Crystal & Space group & observed & Theory & DMC cohesive energy [eV atom⁻¹] \\
\hline
LiPN2 & I-42d & - & diffusion Monte Carlo on cohesion (with LDA's fixed nodes) & 4.64 \\
Be4Te3Se & P-4m2 & - & diffusion Monte Carlo on cohesion (with LDA's fixed nodes) & 3.53 \\
orthorhombic lithium scandium tetrafluoride & Pbcn, No. 60 & - & diffusion Monte Carlo on cohesion (with LDA's fixed nodes) & 5.444 \\
orthorhombic BaSiN$_{2}$ & Cmce, No. 64 & - & diffusion Monte Carlo on cohesion (with LDA's fixed nodes) & 5.45 \\
monticellite (CaMgSiO4) & Pnma & - & diffusion Monte Carlo on cohesion (with LDA's fixed nodes) & 6.04 \\
cubic dilithium sulfide & - & cohesive energy = 250.8 kcal/mol (antifluorite) & diffusion Monte Carlo on cohesion (with LDA's fixed nodes) & 3.58 \\
anti-K2NiF4-type Sr$_{4}$Sb$_{2}$O & - & - & diffusion Monte Carlo on cohesion (with LDA's fixed nodes) & 3.84 \\
gamma-P3N5 & Imm2 & - & diffusion Monte Carlo on cohesion (with LDA's fixed nodes) & 4.57 \\
monoclinic NaSbI$_{4}$ & P2/c, No. 13 & - & diffusion Monte Carlo on cohesion (with LDA's fixed nodes) & 2.24 \\
CdAgF3 & R3c & - & diffusion Monte Carlo on cohesion (with LDA's fixed nodes) & 3.21 \\
rhombohedral Rb$_{2}$Ba(CO$_{3}$)$_{2}$ & R$\bar{3}$m, No. 166 & - & diffusion Monte Carlo on cohesion (with LDA's fixed nodes) & 5.34 \\
rhombohedral NaBa$_{3}$SbO$_{6}$ & R$\bar{3}$c, No. 167 & - & diffusion Monte Carlo on cohesion (with LDA's fixed nodes) & 4.93 \\